Computed values

crystal & case & method & remark & result \\
\hline
clean (110) surface of molybdenum & band of the Si-H stretch of SiH bonded to four Mo (one mode per cell) at the reacting site after the step SiH3* → SiH2* + H* (earlier: SiH4 dissociates at its bond to H), A$_{cell}$ = 1.1 nm² & r²SCAN+rVV10 & the product may have lower forms & bond length averaged over the stretching bonds 1.487 angstrom; Cartesian force constant of the bonded pair projected onto the bond axis 16.6 eV/Å² \\
otherwise H-covered Si(110) & band of the Si-H stretch of SiH bonded to Ge and two Si (one mode per cell) beside the reacting site before the step Si2H6(g) → Si2H5* + H* (at two bonded surface atoms (bare Ge and bare Ge)), 1.3 nm² cell & rev-vdW-DF2 & - & bond length averaged over the stretching bonds 1.511 angstrom \\
α-cristobalite SiO2(101) with 4.9 single silanols per nm² & band of the O-H stretch of weakly hydrogen-bonded OH bonded to Si (the higher in wavenumber of 2 such; one mode per cell) at the reacting site before the step Ga-O-H* + HfCl4 → Ga-O-HfCl3* + HCl (earlier: GaMe3 binds at O-H and loses Me as CH4, then H2O replaces the grafted group's Me with OH, releasing CH4 (twice)), 1.6 nm² cell & r²SCAN+rVV10 & - & bond length averaged over the stretching bonds 0.964 angstrom; Cartesian force constant of the bonded pair projected onto the bond axis 48.9 eV/Å²; H-bond length d(H···O) 2.57 angstrom \\
hydroxylated α-Al$_2$O$_3$(0001) surface with 15.3 bridging OH groups per nm² & band of the O-H stretch of weakly hydrogen-bonded OH bonded to two Al (the lower in wavenumber of 2 such; 2 modes per cell) at the reacting site after the step Ru(chd)(CO)3 → Ru(chd)(CO)2* + CO (chd = 1,3-cyclohexadiene), A$_{cell}$ = 1.4 nm² & r²SCAN+rVV10 & the product may have lower forms & bond length averaged over the stretching bonds 0.962 angstrom; Cartesian force constant of the bonded pair projected onto the bond axis 48.0 eV/Å²; H-bond length d(H···C) 2.35 angstrom \\
hydroxylated m-ZrO$_2$(001) with 7.5 bridging OH/nm² & band of the O-H stretch of hydrogen-bonded OH bonded to two Zr (2 modes per cell) at the reacting site before the step O-H* + HfCl4 → O-HfCl3* + HCl, A$_{cell}$ = 1.1 nm² & rev-vdW-DF2 & - & bond length averaged over the stretching bonds 0.988 angstrom \\
clean (110) surface of tungsten & band of the Mo-Cl stretch of Cl bonded to Mo and W (mixed with the Mo-Cl stretch of Cl bonded to Mo and two W; one mode per cell) at the reacting site before the step MoCl3* → MoCl2* + Cl* (earlier: MoCl5 dissociates at its bond to Cl, then the fragment gives Cl to the face), A$_{cell}$ = 1.1 nm² & PBEsol & one Cl had left the Mo atom beforehand, which the equation doesn't show & bond length averaged over the stretching bonds 2.395 angstrom \\
(0001) surface of β-Si$_3$N$_4$ bearing 6.0 NH$_2$ and 6.0 NH per square nanometer & band of the antisymmetric N-H stretch of weakly hydrogen-bonded NH2 bonded to Si (one mode per cell) at the reacting site after the step N-H* + RuCp2 → N-Ru(C5H5)* + CpH, A$_{cell}$ = 1.5 nm² & r²SCAN+rVV10 & the product may have lower forms & bond length averaged over the stretching bonds 1.010 angstrom; Cartesian force constant of the bonded pair projected onto the bond axis 41.9 eV/Å²; H-bond length d(H···N) 2.21 angstrom \\
clean (0001) surface of ruthenium & band of the antisymmetric Mo-F stretch of F bonded to Mo and Ru (mixed with the Ru-F stretch of F bonded to Mo and Ru; skeletal bend at Mo bonded to five F and three Ru; the lower in wavenumber of 2 such; one mode per cell) at the reacting site after the step MoF6 → MoF5* + F*, A$_{cell}$ = 1.0 nm² & PBEsol & the product may have lower forms & bond length averaged over the stretching bonds 2.101 angstrom \\
clean (111) surface of rhodium & band of the Mo-F stretch of F bonded to Mo and Rh (the higher in wavenumber of 2 such; one mode per cell) at the reacting site after the step MoF6 → MoF5* + F*, A$_{cell}$ = 1.0 nm² & r²SCAN+rVV10 & the product may have lower forms & bond length averaged over the stretching bonds 1.945 angstrom; Cartesian force constant of the bonded pair projected onto the bond axis 13.2 eV/Å² \\
clean Si$_{0.75}$Ge$_{0.25}$(001) (2 × 1) & band of the symmetric As-H stretch of AsH2 bonded to Si (one mode per cell) at the reacting site after the step AsH3(g) → AsH2* + H* (at the two atoms of one dimer (bare Si and bare Si)), A$_{cell}$ = 2.4 nm² & rev-vdW-DF2 & the product may have lower forms & bond length averaged over the stretching bonds 1.541 angstrom \\
a-InGaZnO$_4$ terminated by OH at an areal density of 6.9 nm⁻² & band of the Ga-O stretch of OH bonded to Ga (mixed with the rock of CH3 bonded to Ga; the higher in wavenumber of 2 such; one mode per cell) at the reacting site before the step O-GaMe2* + H2O → O-GaMe(OH)* + CH4 (earlier: GaMe3 binds at O-H and loses Me as CH4), A$_{cell}$ = 1.2 nm² & r²SCAN+rVV10 & one small patch, and a learned potential made the glass & bond length averaged over the stretching bonds 1.784 angstrom; Cartesian force constant of the bonded pair projected onto the bond axis 20.3 eV/Å²; share of the assigned vibration in the band 60 % \\
H-terminated In$_{0.5}$Ga$_{0.5}$P(001) with 2×2 periodicity & band of the symmetric C-H stretch of CH3 bonded to Zn (one mode per cell) at the reacting site after the step Zn(CH3)2(g) + H* → ZnCH3* + CH4(g) (at a surface P atom; with one H on each dimer), A$_{cell}$ = 1.3 nm² & PBEsol & the product may have lower forms & bond length averaged over the stretching bonds 1.102 angstrom \\
bare GaN(10-10) & band of the antisymmetric Ga-N stretch of N bonded to three Ga and Hf (mixed with the symmetric Hf-N stretch of N bonded to three Ga and Hf; the highest in wavenumber of 3 such; one mode per cell) at the reacting site after the step Hf(NMe2)4 → Hf(NMe2)3* + NMe2*, 1.0 nm² cell & PBEsol & the product may have lower forms & bond length averaged over the stretching bonds 1.939 angstrom \\
bare Ge(100), with buckled dimers (p(2×2)) & band of the C-H stretch of CH2 bonded to C and N (the lower in wavenumber of 2 such; one mode per cell) at the reacting site after the step Hf(NEtMe)4 → Hf(NEtMe)3* + NEtMe*, 1.3 nm² cell & PBEsol & another conformer than in r2SCAN+rVV10; the product may have lower forms & bond length averaged over the stretching bonds 1.117 angstrom \\
hexagonal La$_2$O$_3$(0001) hydroxylated to 10.0 OH groups per nm² & band of the Hf-Cl stretch of Cl bonded to Hf (one mode per cell) at the reacting site after the step O-H* + O-HfCl3* → (O)2HfCl2* + HCl (earlier: HfCl4 binds at O-H and loses Cl as HCl), A$_{cell}$ = 1.2 nm² & PBEsol & one of several forms of this termination; the product may have lower forms & bond length averaged over the stretching bonds 2.418 angstrom \\
clean (111) surface of iridium & band of the Ir-C stretch of CH2 bonded to C and Ir (one mode per cell) at the reacting site before the step Et* + H* → C2H6 (earlier: C2H6 dissociates at a bond to H), A$_{cell}$ = 1.0 nm² & r²SCAN+rVV10 & - & bond length averaged over the stretching bonds 2.131 angstrom; Cartesian force constant of the bonded pair projected onto the bond axis 6.2 eV/Å²; share of the assigned vibration in the band 77 % \\
fluorinated wurtzite ZnO(10-10), with 11.9 F per nm² & band of the antisymmetric Zn-O stretch of O bonded to four Zn (8 modes per cell), A$_{cell}$ = 1.3 nm² & r²SCAN+rVV10 & - & bond length averaged over the stretching bonds 1.965 angstrom; Cartesian force constant of the bonded pair projected onto the bond axis 6.3 eV/Å² \\
clean (0001) surface of cobalt & band of the C-H stretch of CH bonded to two C and two Co (one mode per cell) at the reacting site after the step aniline → NHPh* + H* (aniline dissociates at a bond to H), A$_{cell}$ = 0.8 nm² & rev-vdW-DF2 & the product may have lower forms & bond length averaged over the stretching bonds 1.109 angstrom \\
hydroxylated m-HfO$_2$(001) with 7.6 bridging OH/nm² & band of the Hf-Cl stretch of Cl bonded to Hf (mixed with the Hf-O stretch of OH bonded to two Hf; one mode per cell) at the reacting site before the step O-H* + (O)2HfCl2* → (O)3HfCl* + HCl (earlier: HfCl4 binds at O-H and loses Cl as HCl, then the grafted group loses Cl as HCl to another O-H; one surface proton had also moved), A$_{cell}$ = 1.1 nm² & rev-vdW-DF2 & - & bond length averaged over the stretching bonds 2.367 angstrom \\